DFT results

With PBEsol on rescaled r²SCAN geometries (VASP), we obtain for C_Ge at the (111) intrinsic stacking fault in cubic Ge (space group Fd-3m) (charge state 0, relative to its bulk site) (remark: not checked against measurements) a segregation energy in a hexagonally stacked layer 0.4 Å from the fault centre of 0.024 eV, a segregation energy in a hexagonally stacked layer 2.9 Å from the fault centre of 0.050 eV and an E_seg (cubic stacking, 3.7 Å from the fault midplane) of -0.009 eV.
Calculations on a B vacancy (V_B) in cubic BN (most favourable atomic arrangement for each defect charge) with r²SCAN (remark: not checked against measurements) yield a lowest eigenvalue of the elastic dipole tensor in charge state -2, with the Fermi level at the VBM (positive for lattice expansion) of 0.1 eV, a middle of the three eigenvalues of the elastic dipole P, charge state q = -2, Fermi level pinned at the VBM, P > 0 for expansion of 9.1 eV and a maximum eigenvalue of the elastic dipole tensor Pij for q = -2 and EF = E_VBM (positive = expansive) of 9.1 eV.
Calculations on the aqueous oxidation of the Si-H bond of Si(OSiH3)(SiH3)(OH)-H (a cluster model of silicon with oxygen) by H2O2 (3 further explicit waters, etchant at 1 mol/L, multistep oxidation) with LC-ωPBE-D3(BJ)/SMD//B3LYP-D4 (remark: this method missed its lab check; in ωB97M-V/SMD it lies below a neighboring minimum, so is no barrier from that side) yield a ΔG_TS1 referenced to the separate reactants (Si–O bond making and H transfer, T = 25 °C) of 60.2 kJ/mol.
Calculations on gaseous Fe(nacnac)2 (nacnac: N,N'-dimethyl-2,4-pentanediiminato) with ωB97M(2)//PBE0-D3(BJ) (remark: a ground state's spin is unsure) yield a ΔET–Q (E_triplet − E_quintet) of -9.0 kJ/mol and an energy of the broken-symmetry singlet relative to the quintet of 22.9 kJ/mol.
With PBE0-D3(BJ)//ωB97X-D3(BJ), we obtain for the reaction CH3CHFCH3(g) → CH3CHFCH2(g) + H(g) (parent molecule: 2-fluoropropane) (remark: not checked against measurements) a bond dissociation energy D_0 of 4.22 eV.
With HSE, we obtain for interstitial Os in diamond cubic Si (space group Fd-3m) (charge -1, spin 1/2, about D2d symmetry, nucleus: Si with 4 Si at 2.30 to 2.35 Å, 4.77 Å from the atom with the most spin, mean of 4 alike) (remark: the isotropic part lacks core polarization) a ²⁹Si principal hyperfine coupling constant (smallest in magnitude) of 5.06 MHz, a ²⁹Si principal hyperfine coupling constant (intermediate in magnitude) of 5.40 MHz and a ²⁹Si A-tensor eigenvalue of greatest magnitude of 6.07 MHz.
With harmonic transition-state theory on optB88-vdW//rev-vdW-DF2, we obtain for the reaction AlH(CH3)2Cl* + RhCl2* → AlH(CH3)Cl* + Rh(CH3)Cl2* on Al/Rh-terminated RhAl(110) (remark: the same calculation in rev-vdW-DF2 missed its lab check on barriers; the barrier may be far too high, as the path may not begin at the reactant's lowest pose) a log10 kb (s⁻¹ per site, unit coverages) at 300 °C of 3.3.
Calculations on the Σ33(714)[11-2] symmetric tilt GB in fcc Ir with RPBE (remark: the same calculation in r2SCAN missed its lab check) yield a grain boundary formation energy of 1.731 J/m2.
With scalar-relativistic r²SCAN, we obtain for an isolated system of one neutral manganese atom and one neutral iron atom (pair potential normalized to the Coulomb repulsion of the bare nuclei, lowest electronic state obtained) (remark: not checked against measurements) a Coulomb screening factor for atoms 0.5 Å apart of 0.0582, a Coulomb screening factor for atoms 0.6 Å apart of 0.0351, a Coulomb screening factor for atoms 0.7 Å apart of 0.0220, a Coulomb screening factor for atoms 0.8 Å apart of 0.0142, a Coulomb screening factor for atoms 0.9 Å apart of 0.00917 and a Coulomb screening factor for atoms 1 Å apart of 0.00579.
Calculations on an O vacancy with added 2 H near the interface of amorphous HfO2 on amorphous InGaZn4O7 (6.7 Å into the amorphous InGaZn4O7 from interface 1) with HSE (remark: one site in one model; one charge is only metastable; the glass itself may hold the carrier; the passivant doesn't stay bonded at the defect; includes a wider rearrangement of the stack; this method missed its lab check) yield a +4/+2 CTL referenced to the VBM of amorphous InGaZn4O7 of 2.49 eV.
Calculations on brittle cleavage along a (0001) sheet of Si solutes occupying Ru lattice sites in hexagonal Ru (space group P6_3/mmc) (3.95 Si atoms/nm² (1 per 4 primitive surface cells), charge-neutral supercell, cleaved between atomic layers 2.13 Å apart) with r²SCAN+rVV10 on r²SCAN geometries (remark: not checked against measurements) yield a Griffith work of fracture after relaxation (both fracture surfaces together) of 5.87 J/m2.
With r²SCAN, we obtain for V_O + 2 H near the a-Al2O3/a-SiO2 interface (z = 0.6 Å into amorphous Al2O3, with z = 0 at interface 1) (remark: one site in one model; not checked against measurements) a passivation energy gain relative to 2 free H atoms (positive = bound), for charge 0 both with and without the added atoms of 5.13 eV, an Eb relative to 2 free H atoms (positive if bound), EF at midgap of a-Al2O3 of 5.13 eV and a total detachment energy of 2 H to free atoms, Fermi level at the conduction band edge of amorphous Al2O3 of 5.13 eV.
Calculations on Ti-doped m-ZrO2 (P21/c), 6.25 cat% Ti (epitaxially strained to the (001) plane of the polar phase at +3% biaxial strain, in its own lowest-energy orientation, single Zr30Ti2O64 SQS) with r²SCAN+rVV10 yield an effective coordination of Ti atoms of 5.2, an average length of bonds to Ti of 1.984 Å, an effective coordination of Zr atoms of 6.6, an average length of bonds to Zr of 2.143 Å, an effective coordination of O atoms of 3.3 and an average length of bonds to O of 2.135 Å.
With ωB97M-V without VV10//ωB97X-D3(BJ), we obtain for gaseous SnMe2(vinyl) (name: dimethyl(vinyl)tin) (remark: not checked against measurements) an isotropic static electronic polarizability of 14.7 Å³.
Calculations on an O atom (bonded to 1 In and 2 Zn; 3.33 Å from the defect) at interstitial H (charge -1; as H on metal; nearest metals Ga at 1.7 Å, Zn at 1.8 Å, Zn at 2.1 Å, Zn at 3.3 Å and Ga at 3.7 Å) in InGaZnO4 in a low-density amorphous state at 5.53 g/cm³ with LAK on r²SCAN geometries (remark: such values missed their lab check; a learned potential made the glass; usually not the lowest form at this charge; includes a lasting rearrangement of the glass) yield a C_Q(¹⁷O) of 3.83 MHz.
Calculations on the reaction Sr-O + H2O → Sr-OH + H-O of one molecule with one Sr-O bond in SrTiO3 (amorphous) (attack at Sr in 7-fold O coordination, breaking a typical 2.59 Å bond to O, which has 1 Ti and 3 Sr nearest neighbors and bond angles of 106°, 110° and 118° with that bond) with rev-vdW-DF2 on r²SCAN+rVV10 geometries (remark: the same calculation in r2SCAN+rVV10 missed its lab check on reaction energies; a learned potential made the glass; other bonds change too; the search is unsure in glasses with a metal; the attacked bond doesn't fully break) yield a net reaction energy E_rxn (reference: molecule in vacuum and empty glass matrix, negative values favorable) of 0.23 eV.